Calculated properties

Q: What does r²SCAN+rVV10 give for the reaction RuCp2 → C10H9Ru* + H* (by C-H scission; RuCp2 = bis(cyclopentadienyl)ruthenium) at a full inhibitor layer of (dimethylamino)trimethylsilane (bound by SiMe3(NMe2) → SiC5H14N* + ½ H2; 1.9 per nm²) on clean Ru(0001) (1.57 nm² cell) (remark: not checked against measurements; the inhibitors move aside, over an unknown barrier)?
A: The reaction energy (from the separated reactants to the adsorbed products) is -1.34 eV.

Q: What does r²SCAN+rVV10//rev-vdW-DF2 give for conversion of the ring species cyclo[CH(CH2CH3)CH2CH2CH2CH2]* to cyclo[C(CH2CH3)CH2CH2CH2CH2]* with release of H* onto Rh(211) (remark: not checked against measurements; the slab's lower magnetic state isn't used)?
A: The reaction energy (each species adsorbed separately) is -0.39 eV.

Task: estimate the optB88-vdW//rev-vdW-DF2 result for the surface reaction OCCHCO_ads → CHCO_ads + CO_ads over Co(0001) (remark: not checked against measurements).
Answer: reaction energy (each species adsorbed separately) -0.73 eV

Task: estimate the HSE06-D3(BJ)//r²SCAN+rVV10 result for the etch step (*O)3SiF + HF(g) + HF(g) → (*O)2SiF2 + *OH + HF(g) (HF breaking the Si-O back bond, with a second HF as the proton's relay) on non-crystalline SiO2 with free OH at an areal density of 1.4 nm⁻² (at the Si that starts bonded to F at 1.58, O at 1.62, O at 1.64 and O at 1.66 Å, whose 1.66 Å bond breaks, 1.45 nm² cell) (remark: not checked against measurements; one patch of a glass that a learned potential made; one site of one small amorphous model; the surface is metastable, as it has a lower form).
Answer: reaction energy (from the separated reactants to the separated products) -1.88 eV, reaction energy (from the separated reactants to the separated products, at the best site found) -1.93 eV, reaction energy (from the separated reactants to the adsorbed products, before desorption) -2.15 eV and desorption energy of the gaseous product 0.27 eV

Q: What does HSE06-D3(BJ)//r²SCAN+rVV10 give for the reaction N-AlMe2* + NH2 → N-AlMe(CH2)* + NH3 (hydrogen abstraction by a radical; following N-H* + AlMe3 → N-AlMe2* + CH4; the grafted Al is bonded to one N and one NH2 of the surface) on AlN(10-10), with one NH2 on each top Al and one H on each top N (0.93 nm² cell) (remark: not checked against measurements)?
A: The reaction energy (from the separated reactants to the separated products) is -0.50 eV, the reaction energy (from the separated reactants to the adsorbed products, before desorption) is -0.70 eV and the desorption energy of the gaseous product is 0.20 eV.

Task: estimate the RPBE//rev-vdW-DF2 result for the reaction BH* → B* + H* on Mo(110) precovered with 10.7 F per nm² (1.12 nm² cell) (remark: not checked against measurements; the layer rearranges into a higher form than its reference, and a lower one may exist; the layer has a lower arrangement that the search missed).
Answer: reaction energy (each species adsorbed separately) 0.21 eV

Task: estimate the r²SCAN+rVV10//rev-vdW-DF2 result for fluorine transfer from adsorbed SiFCH3 to the Si-terminated (10-11) surface of hexagonal MoSi2 to form adsorbed SiCH3 (remark: not checked against measurements).
Answer: reaction energy (each species adsorbed separately) -0.16 eV

Q: What does optB88-vdW//r²SCAN+rVV10 give for the reaction Si-H* + Si3H8 → Si-SiH3* + SiH3(SiH3) on dimerized Si(100)-(2×1) surface saturated with one H atom per dimer atom (1.18 nm² cell) (remark: not checked against measurements)?
A: The reaction energy (from the separated reactants to the adsorbed products) is -0.57 eV, the reaction energy (from the separated reactants to the separated products) is -0.29 eV and the desorption energy of the gaseous product is 0.28 eV.

Task: estimate the rev-vdW-DF2 result for the reaction PtCl(CO)* → PtCl* + CO* on Si-terminated PtSi(011) (axes b < a < c) (remark: this method puts whole depositions too far uphill).
Answer: reaction energy (each species adsorbed separately) 1.05 eV

Q: What does r²SCAN+rVV10//rev-vdW-DF2 give for SiH2OCH(CH2N(CH3)2)(CH3)* → dmap* + SiH2* on Cu(111) (dmap: 1-dimethylamino-2-propoxide) (remark: not checked against measurements)?
A: The reaction energy (each species adsorbed separately) is 0.44 eV.

Task: estimate the r²SCAN+rVV10//rev-vdW-DF2 result for the elementary step CH3CCH* + * → CH2CCH* + H* on θ-CuAl2(001) with Al termination (remark: not checked against measurements).
Answer: reaction energy (each species adsorbed separately) 0.37 eV

Q: What does r²SCAN+rVV10 give for the etch step (*Ge)2(*GeF)SiF + H(g) → (*Ge)(*GeF)SiHF + *Ge• (H• breaking the Si-Ge back bond, from the Si side) on (2×1)-reconstructed Si0.5Ge0.5(100) surface with each dimer atom terminated by one fluorine atom (at a site with one Si that starts bonded to F at 1.59, Ge at 2.38, Ge at 2.38 and Ge at 2.46 Å, whose 2.38 Å bond breaks, 1.22 nm² cell) (remark: not checked against measurements; one random arrangement of the alloy)?
A: The reaction energy (from the separated reactants to the product) is -1.34 eV and the reaction energy (from the separated reactants to the product, at the best site found) is -1.40 eV.